Simulation summary

PBEsol+D3 gives KLi2P (Pmmn) an electron band mass of 0.31 m0.

vdW-DF3-opt2 gives CaMg5P4 (P-3m1) an electron band mass of 0.44 m0.

r2SCAN meta-GGA gives Rb2P5N (Fmmm) (remark: doubtful) an electron band mass of 1.00 m0.

DFT-LDA predicts that SrLaAgSe3 (Cmcm) has an electron band mass of 1.16 m0.

r2SCAN meta-GGA gives Na2BaSiSe4 (I-42m) an electron band mass of 0.45 m0.

r²SCAN+D4 predicts that CdMgZnSSe2 (Cc) has an electron band mass of 0.18 m0.

DFT (PBEsol) gives MgZnSi2As4 (I-4) (remark: doubtful) an electron band mass of 0.15 m0.

DFT-LDA predicts that Sr2ZnO3 (Immm) has an electron band mass of 0.31 m0.

TASK gives CaAl2B2O7 (R32) an electron band mass of 0.59 m0.

DFT (PBEsol) gives LiYPdGe (F-43m) an electron band mass of 0.39 m0.

r²SCAN+rVV10 predicts that LiFeHf2O6 (R3) (remark: doubtful) has an electron band mass of 4.66 m0.

HSE06 hybrid DFT predicts that CdSnSTe (Cm) (remark: doubtful) has an electron band mass of 0.48 m0.

r²SCAN+D3(BJ) gives In4GaAsP4 (Imm2) an electron band mass of 0.07 m0.

HISS predicts that Cu2InAlS2Se2 (P1) has an electron band mass of 0.20 m0.

r2SCAN meta-GGA predicts that BaAlSiN3 (P21) has an electron band mass of 0.54 m0.

r2SCAN meta-GGA gives Cd4MgHgSe5Te (Cm) an electron band mass of 0.09 m0.

r2SCAN meta-GGA predicts that KLiO (P4/nmm) has an electron band mass of 0.53 m0.

r2SCAN meta-GGA predicts that Mg2Hg2TeSe3 (Fmm2) has an electron band mass of 0.11 m0.

HISS+SOC predicts that In3Ga2AsSb4 (R3m) (remark: doubtful: the gap is so narrow that the bands may be inverted) has an electron band mass of 0.03 m0.

DFT-LDA gives RbNaMg2P2 (P4mm) an electron band mass of 0.18 m0.

r²SCAN+rVV10 predicts that KLaPbF6 (P3) (remark: doubtful) has an electron band mass of 1.63 m0.

AK13 predicts that BaCaZnAs2 (Cmc21) has an electron band mass of 0.39 m0.

DFT-LDA predicts that CsRb2ReO4 (I-4) (remark: doubtful) has an electron band mass of 2.18 m0.

r2SCAN meta-GGA gives SbAsO4 (I41md) an electron band mass of 0.64 m0.

optB88-vdW predicts that CsAlSi (P-6m2) (remark: doubtful: the gap is so narrow that the bands may be inverted) has an electron band mass of 0.26 m0.

optB88-vdW gives BiSbTe2Cl2 (Pm) an electron band mass of 0.18 m0.

r²SCAN+D3(BJ)-ATM gives SrVP2O8 (C2/m) (remark: doubtful) an electron band mass of 3.28 m0.

vdW-DF3-opt2 gives Cs2RbNbSe3Te (Cm) an electron band mass of 1.15 m0.

TASK gives MgWS4 (C2/c) (remark: doubtful) an electron band mass of 0.82 m0.

r2SCAN meta-GGA gives Au2HgSnSSe3 (Cm) an electron band mass of 0.33 m0.

mBJ predicts that Cd4Al2AsPN8 (Pm) has an electron band mass of 0.30 m0.

AK13 gives Zn7S4Se3 (R3m) an electron band mass of 0.27 m0.